Sc2Ga3Si2 (space group C2/m); r²SCAN; cell volume per atom: 17.0 Å³ per atom
Mg₄Zn₃Sn (space group P4/mmm, no. 123); r²SCAN; energy width ΔE of the hyperbolic window: 0.00 eV; average interband dielectric loss factor ε″ over the 800–2500 nm band: 36
Y4RuAu (space group C2/c); r²SCAN; real relative permittivity (n² − k²) at 633 nm: -0.89; imaginary part of the dielectric constant at a wavelength of 633 nm: 14
SrC8 (space group Fddd); r²SCAN; enthalpy of formation: -0.06 eV per atom